First-principles data

HSE06 gives Zr2MoIn in P4/mmm a volume of 20 A^3/atom.
PET-OMAD-S+D3(BJ) (machine-learned potential) gives Ge2S3Se in Cm (remark: doubtful: it relaxed to a cell whose proportions differ from the given one's by over 8%) a volume of 24 A^3/atom.
r2SCAN gives Mo$_6$AlSi in Pm-3 a volume of 15 A^3/atom.
PET-OMAD-S+D3(BJ) (machine-learned potential) gives GeSiC2 in P-6m2 (at 3 GPa) a volume of 13 A^3/atom.
LDA predicts that InAl$_3$NSb$_3$ in R3m has a volume of 25 A^3/atom.
SevenNet-0 (machine-learned potential) gives Cu$_2$HgSnSe$_2$Te$_2$ in Fmm2 (-1% strain applied along the [010] axis) a volume of 28 A^3/atom.
MACE-MPA-0 (machine-learned potential) predicts that MgCd$_2$Hg$_2$Se$_5$ in I-4m2 (-1.2% strain applied along the [110] axis) has a volume of 30 A^3/atom.
HSE06 gives K$_2$InBiIBr$_5$ in P1 a volume of 41 A^3/atom.